Computed values

According to r²SCAN+rVV10, C2H4 adsorbed on bare GaAs(110) (coverage 0.74 per nm², intact) has a shortest bond from adsorbate C to surface Ga of 2.58 Å, a largest change in C–C bond distance upon adsorption of 0.018 Å and a largest Δr(C–H) upon adsorption of 0.003 Å.